{"formula": "elpasolite Cs2LiLaCl6", "sg": "Fm-3m", "case": "at 1 GPa", "xc": "PBE", "static k value": 10.7}